Simulation summary

iron digermanide in I4/mcm, No. 140, +3% uniaxial strain along [100], other dimensions held by MACE-MPA-0 (machine-learned potential) → E_strained − E_unstrained 7.355 meV per atom, σ (uniaxial, tension positive) 5.267 GPa